First-principles data

Crystal; System; Theory; Remark; Result
bare Co(0001); "reaction C6H6N* + H2O → aniline + OH* at a full inhibitor layer of aniline (bound by aniline → C6H6N* + ½ H2; 2.0 per nm²), 1.47 nm² cell, gas at 10 Pa"; transition-state theory on r2SCAN+rVV10; "this method missed its lab check on layers' densities and losses; the reference surface isn't in its lowest form; with estimated vibrations"; "Ea for desorption of the gaseous product (Arrhenius, 250 °C) 1.27 eV; log10 of the prefactor of desorption of the gaseous product in s⁻¹ at 250 °C 19.0; log10 k in s⁻¹ for the product desorption step at 250 °C 6.8"
low-density a-InGaZnO4 (ρ = 4.75 g/cm³); Ga atom (bonded to 4 O at 1.80 to 1.92 Å), melt-quench model no. 1, without defects; r2SCAN with semicore states; "such values missed their lab check; a learned potential made the glass"; ⁷¹Ga NMR quadrupolar coupling parameter C_Q -23.6 MHz
non-crystalline Ga2O3; "O atom (neighbours Ga at 1.86 Å (which has 5 O), Ga at 1.89 Å (4 O), Ga at 1.91 Å (5 O); 2.31 Å from the defect) at an O vacancy (charge +2; the missing O was bonded to 4 Ga; nearest metals Ga at 1.9 Å, Ga at 2.1 Å, Ga at 2.4 Å, Ga at 2.6 Å and Ga at 3.1 Å)"; r2SCAN ΔSCF; "not checked against measurements; a learned potential made the glass; without the cell's charged background, about 0.2 eV higher per unit of positive charge"; core-electron binding energy shift ΔCEBE of O 1s from the O mean in the defect-free film 0.39 eV
Ir(EtCp)(cod) adsorbed on Si-terminated IrSi(011) (axes b < a < c); cod: 1,5-cyclooctadiene; optB88-vdW//rev-vdW-DF2; the same calculation in rev-vdW-DF2 missed its lab check on binding energies; "Gibbs free energy change on adsorption (harmonic) at 200 °C and 10 Pa -0.02 eV; Gibbs free energy change on adsorption (harmonic) at 300 °C and 10 Pa 0.28 eV; Gibbs free energy change on adsorption (harmonic) at 400 °C and 10 Pa 0.58 eV"
isolated system of one neutral lithium atom and one neutral gold atom; most stable electronic state found within the spin-unrestricted approach; scalar-relativistic LDA; unlike r2SCAN's; net number of unpaired spins at a separation of 0.3 Å 0.00
gas-phase dissociative electron attachment e⁻ + AsH2(NHtBu) → AsH2 + NHtBu⁻; -; ωB97M-V//ωB97X-D3(BJ); not checked against measurements; thermodynamic threshold energy at 0 K 1.76 eV
fluorinated bixbyite Y2O3(111), with 3.1 F per nm²; reaction Y* + 3 F* + 2 Sn(acac)2(g) → Y vacancy + YF(acac)2(g) + 2 SnF(acac)(g) at a top Y atom (originally bonded to 3 O and 3 F), 1.94 nm² cell; RPBE//r2SCAN+rVV10; r2SCAN+rVV10 missed its lab check on which materials etch; energy change of the overall reaction per etched atom 4.22 eV
+2 charge state of a peroxide created by self-trapping of holes in a-In-Zn-O (In-to-Zn ratio of 1 to 2); on atoms within a few Å of an O site at the top of the valence band, originally bonded to Zn at 1.91 Å, Zn at 2.00 Å, In at 2.11 Å, Zn at 2.40 Å, Fermi level at the conduction band minimum, against the perfect film; HSE; "a learned potential made the glass; not checked against measurements, and a related check on crystals missed; one site in one model"; energy of formation for charge state +2 2.47 eV